[PBE0-D3(BJ)//ωB97X-D3(BJ)] gaseous Ir(SiHCl2)Cl2 (remark: the singlet is spin-contaminated, so the true gap may be twice this; strong spin-orbit coupling is left out): singlet–triplet gap (E_S − E_T) = 18.8 kJ/mol
[ωB97M-V//ωB97X-D3(BJ)] gaseous Pt(OOH)F5 (remark: the singlet is spin-contaminated, so the true gap may be twice this; a species has a lower, rearranged form; strong spin-orbit coupling is left out): singlet–triplet gap (E_S − E_T) = 1.2 kJ/mol
[PW6B95-D3(BJ)//ωB97X-D3(BJ)] gaseous Re(CH3N(CH3)NH)Cl4 (remark: the singlet is spin-contaminated, so the true gap may be twice this; strong spin-orbit coupling is left out): singlet–triplet gap (E_S − E_T) = 43.0 kJ/mol
[ωB97M-V//ωB97X-D3(BJ)] gaseous Ni(CH3N(CH3)NH)(tmeda)Cl, tmeda: tetramethylethylenediamine (remark: a ground state's spin is unsure): singlet–triplet gap (E_S − E_T) = 4.7 kJ/mol
[ωB97M-V//ωB97X-D3(BJ)] gaseous Mo(CH3CH(CH3)O)I3 (remark: the singlet is spin-contaminated, so the true gap may be twice this): singlet–triplet gap (E_S − E_T) = 32.8 kJ/mol